compound	symmetry	theory	result
Sr3Pd4Pt2Zn6	I4/mmm	r²SCAN+rVV10	volume 19.3 A^3/atom
IrAsTe	Pmn21	HSE06	computed band gap 0.66 eV